{"formula": "interstitial B atom beneath the TaSi2(10-12) surface with Si termination", "case": "1.0 × 10¹⁴ B atoms/cm², most stable position in the 2.15–4.3 Å depth range", "xc": "rev-vdW-DF2", "vertical offset of B above the highest atoms of the clean substrate [angstrom]": -3.58, "nearest-neighbor B–Si distance [angstrom]": 2.00, "Bader charge of the boron atom [e]": -1.78}
{"formula": "single B-for-Si substitution in the top atomic layer of the Si-terminated (112) facet of tetragonal-phase MoSi2", "case": "B does not stay on-site when relaxed", "xc": "rev-vdW-DF2", "vertical offset of B above the highest atoms of the clean substrate [angstrom]": -0.98, "off-centre displacement of the boron atom [angstrom]": 1.61, "nearest-neighbor B–Si distance [angstrom]": 1.97, "Bader charge of the boron atom [e]": -1.58, "maximum atomic displacement d_max in the host [angstrom]": 0.56}
{"formula": "substitutional B atom in the top layer of Mo(110)", "xc": "rev-vdW-DF2", "vertical offset of B above the highest atoms of the clean substrate [angstrom]": -0.47, "off-centre displacement of the boron atom [angstrom]": 0.69, "nearest-neighbor B–Mo distance [angstrom]": 2.31, "Bader charge of the boron atom [e]": -0.75, "maximum atomic displacement d_max in the host [angstrom]": 0.07}
{"formula": "interstitial B in the Ta(110) subsurface", "case": "1.6 × 10¹⁴ B atoms/cm², most stable position in the 2.15–4.3 Å depth range", "xc": "rev-vdW-DF2", "vertical offset of B above the highest atoms of the clean substrate [angstrom]": -3.37, "nearest-neighbor B–Ta distance [angstrom]": 2.11, "Bader charge of the boron atom [e]": -1.49}
{"formula": "B in place of one Co atom 1.9 Å below the Co/Si-terminated CoSi2(110) surface", "xc": "rev-vdW-DF2", "vertical offset of B above the highest atoms of the clean substrate [angstrom]": -1.93, "off-centre displacement of the boron atom [angstrom]": 0.01, "nearest-neighbor B–Si distance [angstrom]": 2.26, "Bader charge of the boron atom [e]": -1.41, "maximum atomic displacement d_max in the host [angstrom]": 0.13}
{"formula": "substitutional B at the Cu site 1.0 Å below the Al-terminated θ-CuAl2(001) surface", "xc": "rev-vdW-DF2", "vertical offset of B above the highest atoms of the clean substrate [angstrom]": -1.24, "off-centre displacement of the boron atom [angstrom]": 0.26, "nearest-neighbor B–Cu distance [angstrom]": 2.22, "nearest-neighbor B–Al distance [angstrom]": 2.36, "Bader charge of the boron atom [e]": -2.45, "maximum atomic displacement d_max in the host [angstrom]": 0.33}
{"formula": "the transition state for diffusion of B into the ferromagnetic Co(0001) surface", "case": "2.1 B atoms/nm², between its most stable site up to 2.15 Å deep and that 2.15 to 4.3 Å deep", "xc": "rev-vdW-DF2", "vertical offset of B above the highest atoms of the clean substrate [angstrom]": -1.92, "nearest-neighbor B–Co distance [angstrom]": 1.76, "Bader charge of the boron atom [e]": 0.27, "change in the slab's magnetic moment [μB]": -2.4}
{"formula": "B substituting for one Rh atom in the outermost plane of stepped Rh(211)", "case": "B does not stay on-site when relaxed", "xc": "rev-vdW-DF2", "vertical offset of B above the highest atoms of the clean substrate [angstrom]": -0.88, "off-centre displacement of the boron atom [angstrom]": 1.11, "nearest-neighbor B–Rh distance [angstrom]": 2.05, "Bader charge of the boron atom [e]": 0.26, "maximum atomic displacement d_max in the host [angstrom]": 0.12}
{"formula": "one boron atom incorporated on the ruthenium sublattice of RuAl at 1.3 Å below the aluminum-terminated (100) face", "case": "B does not stay on-site when relaxed", "xc": "rev-vdW-DF2", "vertical offset of B above the highest atoms of the clean substrate [angstrom]": -2.00, "off-centre displacement of the boron atom [angstrom]": 0.87, "nearest-neighbor B–Al distance [angstrom]": 2.14, "nearest-neighbor B–Ru distance [angstrom]": 2.16, "Bader charge of the boron atom [e]": -0.95, "maximum atomic displacement d_max in the host [angstrom]": 0.29}
{"formula": "B in place of one Si atom 3.3 Å below the Ni/Si-terminated NiSi(010) surface", "case": "axes b < a < c", "xc": "rev-vdW-DF2", "vertical offset of B above the highest atoms of the clean substrate [angstrom]": -3.37, "off-centre displacement of the boron atom [angstrom]": 0.13, "nearest-neighbor B–Ni distance [angstrom]": 2.08, "Bader charge of the boron atom [e]": -0.10, "maximum atomic displacement d_max in the host [angstrom]": 0.37}
{"formula": "substitutional B atom in the top layer of Ir(100)", "case": "B does not stay on-site when relaxed", "xc": "rev-vdW-DF2", "remark": "the real surface reconstructs, unlike this one", "vertical offset of B above the highest atoms of the clean substrate [angstrom]": 0.43, "off-centre displacement of the boron atom [angstrom]": 1.96, "nearest-neighbor B–Ir distance [angstrom]": 2.03, "Bader charge of the boron atom [e]": 0.30, "maximum atomic displacement d_max in the host [angstrom]": 0.14}